First-principles data

Nb1 Pt2 Zr5 in No. 115 / PBEsol (remark: doubtful) / E_mix (ref. Nb3Pt and Zr3Pt, both Pm-3n) -0.843 meV atom⁻¹